Calculated properties

| Formula | Symmetry | Method | CBM effective mass [m_0] |
|---|---|---|---|
| CdAt2 | P-3m1 | r2SCAN+rVV10 | 0.14 |
| GaRhMoO6 | P42nm | r2SCAN meta-GGA | 1.40 |
| BaCu3InS4 | Ama2 | r2SCAN meta-GGA | 0.27 |
| K4TlCl5 | Immm | r2SCAN+rVV10 | 0.90 |